When La6In2Al in P-62m is calculated with r²SCAN, the distance between the nearest lanthanum and aluminum atoms is 3.23 angstrom and the distance between the nearest lanthanum and indium atoms is 3.27 angstrom. When BaPd₂Ge in #166 is calculated with r²SCAN, the V/N is 23.5 Å³ per atom. We ran r²SCAN on Mg₂MoIr₅B₂ in #127 and found that its ⟨q_Bader⟩(Mg) is 1.67 e, its ⟨q_Bader⟩(Mo) is 0.94 e, its ⟨q_Bader⟩(Ir) is -0.91 e and its ⟨q_Bader⟩(B) is 0.13 e. We ran r²SCAN+SOC on Ca₂Zn₇F₁₈ in #2 and found that its valence-band spin splitting is 0.00 meV, its linear-in-k valence-band spin-splitting parameter is 0.00 eV Å, its magnitude of the conduction-band spin splitting is 0.00 meV and its k-linear conduction-band spin-splitting coefficient is 0.00 eV Å. We ran r²SCAN on CaPt(BO3)2 in R-3 and found that its bulk modulus K is 139 GPa. When CsK₄CuSb₂ in #166 is calculated with HSE06, the calculated smallest direct gap is 1.96 eV, the calculated band gap in the presence of spin-orbit coupling is 1.40 eV and the calculated minimum direct band gap with spin-orbit coupling is 1.82 eV. When Hf₄GaGe in #97 is calculated with r²SCAN, the unscreened free-electron (Drude) plasma energy is 3.61 eV, the lowest bare plasma energy over all polarisations is 3.04 eV, the absorptance averaged over the solar spectrum in the opaque limit is 48 %, the T_vis of a 10 nm film is 32 % and the average interband ε₂ between 800 and 2500 nm is 25. When Cu2PtAl in F-43m is calculated with r²SCAN, the number of 3d electrons per copper atom in filled states is 9.8, the centroid of the occupied Cu 3d PDOS (EF = 0) is -3.15 eV, the number of 5d electrons per platinum atom in filled states is 9.2, the centroid of the occupied Pt 5d PDOS (EF = 0) is -4.04 eV, the number of 3p electrons per aluminum atom in filled states is 2.6 and the centroid of the occupied Al 3p PDOS (EF = 0) is -4.35 eV.